DFT results

ordered Sn0.5Ge0.4Si0.1 (R3m) / GFN1-xTB (tight binding) (remark: without LO-TO splitting) / highest phonon wavenumber at q = 0 (without LO–TO splitting) 358 cm-1